Simulation summary

## CaCs$_2$ClI$_3$ (No. 71)
MS2 results
CBM effective mass: 0.53 m₀